Simulation summary

We ran LDA+U on Sr2CuSi2O7 (P-421m) and found that its maximum spin magnetic moment on a single atom is 0.704 μ_B.
When Li1 Se2 Tb1 (R3̄m) is calculated with HSE06 hybrid DFT, the maximum spin magnetic moment on a single atom is 5.904 μ_B.